DFT results

Within r²SCAN+rVV10, SrMnCl4 in P2/m is found to have an average distance from the Sr site to its 6 nearest neighbors of 2.863 Å.